{"compound": "non-crystalline Ga-Zn oxide of metal composition Ga:Zn = 5:1", "system": "O atom (bonded to 2 Ga and 1 Zn at 1.83 to 2.03 Å), defect-free, melt-quenched sample 3", "method": "HSE06 on r2SCAN geometries", "remark": "such values missed their lab check; a learned potential made the glass", "C_Q(¹⁷O) [MHz]": 5.91}
{"compound": "non-crystalline In-Ga oxide of metal composition In:Ga = 1:5", "system": "O atom (bonded to 3 Ga; 2.66 Å from the defect) at an O vacancy holding one H (charge -1; as H on metal; the missing O was bonded to 1 In and 2 Ga; nearest metals Ga at 1.4 Å, Ga at 1.6 Å, In at 2.4 Å, Ga at 2.8 Å and Ga at 3.4 Å)", "method": "HSE06 on r2SCAN geometries", "remark": "such values missed their lab check; a learned potential made the glass; metals trap two of the electrons, and in HSE06 such forms are almost never as stable as charge +1", "C_Q(¹⁷O) [MHz]": 5.77}
{"compound": "non-crystalline In-Ga oxide of metal composition In:Ga = 1:1", "system": "O atom (bonded to 2 In and 1 Ga; 3.83 Å from the defect) at interstitial H (charge -1; as a hydroxyl; nearest metals Ga at 2.3 Å, Ga at 2.6 Å, In at 2.6 Å, Ga at 2.7 Å and In at 2.7 Å)", "method": "HSE06 on r2SCAN geometries", "remark": "such values missed their lab check; a learned potential made the glass; metals trap two of the electrons, and in HSE06 such forms are almost never as stable as charge +1; includes a lasting rearrangement of the glass", "C_Q(¹⁷O) [MHz]": 5.44}
{"compound": "non-crystalline Ga-Zn oxide of metal composition Ga:Zn = 1:2", "system": "O atom (bonded to 1 Ga and 3 Zn at 1.93 to 2.04 Å), defect-free, melt-quenched sample 5", "method": "r²SCAN", "remark": "such values missed their lab check; a learned potential made the glass", "C_Q(¹⁷O) [MHz]": -2.09, "electric field gradient asymmetry parameter": 0.46}
{"compound": "amorphous In-Ga-Zn oxide (In:Ga:Zn = 1:2:1)", "system": "O atom (bonded to 1 In and 2 Ga at 1.85 to 2.09 Å), defect-free, quenched sample 8", "method": "HSE06 on r2SCAN geometries", "remark": "such values missed their lab check; a learned potential made the glass", "C_Q(¹⁷O) [MHz]": 5.46}
{"compound": "non-crystalline Ga-Zn oxide of metal composition Ga:Zn = 1:5", "system": "O atom (bonded to 2 Ga and 1 Zn; 3.49 Å from the defect) at interstitial H (charge -1; as H on metal; nearest metals Zn at 1.5 Å, Zn at 2.0 Å, Zn at 2.7 Å, Zn at 2.8 Å and Zn at 3.0 Å)", "method": "LAK on r2SCAN geometries", "remark": "such values missed their lab check; a learned potential made the glass; usually not the lowest form at this charge", "C_Q(¹⁷O) [MHz]": 4.52}
{"compound": "amorphous In-Ga oxide (In:Ga = 1:2)", "system": "O atom (bonded to 2 In and 1 Ga; 2.57 Å from the defect) at an O vacancy holding one H (charge +1; as H on metal; the missing O was bonded to 1 In and 3 Ga; nearest metals Ga at 1.9 Å, Ga at 1.9 Å, Ga at 2.2 Å, In at 2.3 Å and Ga at 3.4 Å)", "method": "LAK on r2SCAN geometries", "remark": "such values missed their lab check; a learned potential made the glass", "C_Q(¹⁷O) [MHz]": -3.90}
{"compound": "non-crystalline In-Zn oxide of metal composition In:Zn = 1:3", "system": "O atom (of a hydroxyl; neighbours Zn at 1.94 Å (which has 4 O), In at 2.07 Å (6 O); H at 1.001 Å; 1.0 Å from the defect) at interstitial H (charge +1; as a hydroxyl; nearest metals Zn at 2.4 Å, Zn at 2.5 Å, In at 2.6 Å, In at 2.9 Å and Zn at 2.9 Å)", "method": "LAK on r2SCAN geometries", "remark": "such values missed their lab check; a learned potential made the glass; includes a lasting rearrangement of the glass", "C_Q(¹⁷O) [MHz]": -5.21, "electric field gradient asymmetry parameter": 0.69}